## low-density non-crystalline InGaZnO4 (mass density 4.75 g/cm³), In atom (neighbours O at 2.07, 2.07, 2.12, 2.20 and 2.26 Å; nearest metal Zn at 2.78 Å; 2.59 Å from the defect) at an O vacancy (charge +1; the missing O was bonded to 2 In, 1 Ga and 1 Zn; nearest metals Ga at 2.1 Å, In at 2.1 Å, Zn at 2.6 Å, In at 2.6 Å and Zn at 3.5 Å)
HSE06 on r2SCAN geometries results
remark: a learned potential made the glass; this form is never the stable one in HSE06
integrated s spin density within the atom's PAW sphere: 0.003 electrons
p-electron spin moment of the atom within its PAW sphere: 0.001 electrons
d component of the site-projected spin magnetisation (PAW sphere): 0.001 electrons